Simulation summary

- bare TiN(100), MoCl5 adsorbed on a full inhibitor layer of phenol (bound by phenol → C6H5O* + ½ H2; 5.6 per nm²), less one molecule per cell,, 1.78 nm² cell: r2SCAN+rVV10 (remark: its electronic state is in doubt; the adsorbed precursor has a lower state, perhaps behind a barrier; the adsorbed precursor is ionized, so this holds only at about one per cell) minimum interatomic distance between Cl of the adsorbed molecule and H of the inhibitor layer 2.64 Å, Δz of the precursor's Mo from the undisturbed layer's top heavy atom, positive above it 3.5 Å, net molecular charge in the adsorbed state (Bader partitioning) -0.65 e
- Si0.5Ge0.5(100), with OH on each dimer's Si and H on its Ge, on alternate sides of the row, reaction O-H* + HfCl4 → O-HfCl3* + HCl at a full inhibitor layer of (dimethylamino)trimethylsilane (bound by SiMe3(NMe2) + H* → SiC3H9* + C2H7N; 3.3 per nm²), less one molecule per cell,, 1.22 nm² cell, gas at 10 Pa: transition-state theory on ωB97M-V//r2SCAN+rVV10 (remark: not checked against measurements; one random arrangement of the alloy; with estimated vibrations) Arrhenius activation energy at 250 °C, relative to the adsorbed state 0.97 eV, log k (base 10, k in s⁻¹) for the surface reaction from the adsorbed state at 250 °C 3.8, common logarithm of the rate coefficient for the reverse process (per second) at 250 °C 10.1, base-10 logarithm of the reactive sticking coefficient, 250 °C -1.3
- a-SiO2 (4.1 OH/nm²), dicarbonyl(methylcyclopentadienyl)(nitrosyl)molybdenum adsorbed on a full inhibitor layer of bis(dimethylamino)dimethylsilane (bound by SiMe2(NMe2)2 + H* → SiC4H12N* + C2H7N; 2.1 per nm²), A = 1.45 nm² per cell: transition-state theory on ωB97M-V//r2SCAN+rVV10 (remark: not checked against measurements; one patch of a glass that a learned potential made; the slab has a lower form; with estimated vibrations) Arrhenius parameter Ea of molecular desorption at 250 °C 0.73 eV, log10 of the rate coefficient for molecular desorption in s⁻¹ at 150 °C 9.1, log10 of the rate coefficient for molecular desorption in s⁻¹ at 250 °C 10.8, log10 of the rate coefficient for molecular desorption in s⁻¹ at 350 °C 11.9
- a-Si3N4 with 4.3 NH2/nm² and 4.3 NH/nm², reaction N-H* + Mn(iPr-amd)2 → N-Mn(iPr-amd)* + HiPr-amd (Mn(iPr-amd)2 = bis(N,N'-diisopropylacetamidinato)manganese), in-plane cell area 2.33 nm², pressure of the gas 10 Pa: transition-state theory on rev-vdW-DF2//r2SCAN+rVV10 (remark: not checked against measurements; its edge-sharing tetrahedra may be unusually reactive; one patch of a glass that a learned potential made; the slab has a lower form) Ea for desorption of the gaseous product (Arrhenius, 250 °C) 1.06 eV, log10 k in s⁻¹ for the product desorption step at 250 °C 9.6
- Si(100)-(2×1), with one H on each dimer atom, carrying the product of Mo(PhEt)2 → Mo(PhEt)* + PhEt (with further changes of bonds), H2 adsorbed, in-plane cell area 1.18 nm², pressure of the gas 10 Pa: transition-state theory on HSE06-D3(BJ)//r2SCAN+rVV10 (remark: not checked against measurements; the precursor's own reaction is doubtful) log10 of the equilibrium fractional coverage by the intact molecule at 250 °C, ignoring reactions -7.9
- pristine W(110), reaction C7H18NSi* + H2O → SiMe3(NEt2) + OH* at a full inhibitor layer of (diethylamino)trimethylsilane (bound by SiMe3(NEt2) → SiC7H18N* + ½ H2; 2.0 per nm²), in-plane cell area 1.48 nm², pressure of the gas 10 Pa: transition-state theory on r2SCAN+rVV10 (remark: this method missed its lab check on layers' densities and losses) Arrhenius activation energy at 250 °C, relative to the adsorbed state 1.00 eV, log10(ν / s⁻¹) of the reaction out of the adsorbed state at 250 °C 13.1, log k (base 10, k in s⁻¹) for the surface reaction from the adsorbed state at 250 °C 3.4, common logarithm of the rate coefficient for the reverse process (per second) at 250 °C -3.6, Ea for desorption of the gaseous product (Arrhenius, 250 °C) 0.81 eV, log10 of the prefactor of desorption of the gaseous product in s⁻¹ at 250 °C 18.0
- clean CoSi2(111) surface with Si-Co-Si trilayer termination, tetrakis(dimethylamido)hafnium adsorbed on a full inhibitor layer of butanethiol (bound by BuSH → C4H9S* + H*; 3.6 per nm²), A = 1.10 nm² per cell: transition-state theory on r2SCAN+rVV10 (remark: not checked against measurements; with estimated vibrations) Arrhenius parameter Ea of molecular desorption at 250 °C 0.74 eV, log10(ν_des / s⁻¹) for desorption of the intact molecule at 250 °C 19.1, log10 of the rate coefficient for molecular desorption in s⁻¹ at 150 °C 10.3, log10 of the rate coefficient for molecular desorption in s⁻¹ at 250 °C 12.0, log10 of the rate coefficient for molecular desorption in s⁻¹ at 350 °C 13.1
- pristine Ru(0001), tetrakis(dimethylamido)hafnium adsorbed on a full inhibitor layer of benzenethiol (bound by PhSH → C6H5S* + ½ H2; 1.9 per nm²), A = 1.57 nm² per cell: transition-state theory on optB88-vdW//r2SCAN+rVV10 (remark: not checked against measurements; with estimated vibrations) Arrhenius parameter Ea of molecular desorption at 250 °C 0.90 eV, log10 of the rate coefficient for molecular desorption in s⁻¹ at 150 °C 8.4, log10 of the rate coefficient for molecular desorption in s⁻¹ at 250 °C 10.4, log10 of the rate coefficient for molecular desorption in s⁻¹ at 350 °C 11.8
- (0001) surface of wurtzite CoO bearing 5.7 bridging OH groups per square nanometre, representing cobalt native oxide, reaction O-H* + Mo(PhEt)2 → O-Mo(PhEt)(PhEt·H)* (Mo(PhEt)2 = bis(ethylbenzene)molybdenum), in-plane cell area 1.40 nm², pressure of the gas 10 Pa: transition-state theory on rev-vdW-DF2//r2SCAN+rVV10 (remark: this method missed its lab check on sticking probabilities; a lower path may exist; this method nearly closes the oxide's gap; with estimated vibrations) log k (base 10, k in s⁻¹) for the surface reaction from the adsorbed state at 250 °C -2.1
- pristine cubic TaN(100), distorted, reaction pyridine → C5H4N* + H* (by C-H scission, with the H going to the surface's N), A = 1.54 nm² per cell: rev-vdW-DF2//r2SCAN+rVV10 (remark: r2SCAN+rVV10 missed its lab check on barriers; a structure isn't fully relaxed; its electronic state is in doubt; the ideal slab's distortion is peculiar to this cell) activation barrier relative to the adsorbed state 1.76 eV, energy of the transition state with respect to the separated reactants -0.46 eV
- amorphous HfO2 with 6.7 OH per nm², (cyclopentadienyl)tris(dimethylamido)hafnium adsorbed on a full inhibitor layer of 1-octanethiol (bound by OctSH + OH* → C8H17S* + H2O; 4.2 per nm²), less one molecule per cell,, 1.19 nm² cell: transition-state theory on ωB97M-V//r2SCAN+rVV10 (remark: not checked against measurements; one patch of a glass that a learned potential made; with estimated vibrations) Arrhenius parameter Ea of molecular desorption at 250 °C 0.98 eV, log10 of the rate coefficient for molecular desorption in s⁻¹ at 150 °C 7.4, log10 of the rate coefficient for molecular desorption in s⁻¹ at 250 °C 9.7, log10 of the rate coefficient for molecular desorption in s⁻¹ at 350 °C 11.2
- AlN(0001), with NH2 on three in four of the top Al atoms and NH3 on the rest, carrying the product of N-H* + MoOCl4 → N-MoOCl3* + HCl, reaction MoOCl3* + H2 → MoHCl3(OH)*, 1.00 nm² cell: HSE06-D3(BJ)//r2SCAN+rVV10 (remark: not checked against measurements; the polar slab has an unscreened field; the precursor's own reaction is doubtful) reaction energy to the adsorbed products, relative to the separated reactants 0.33 eV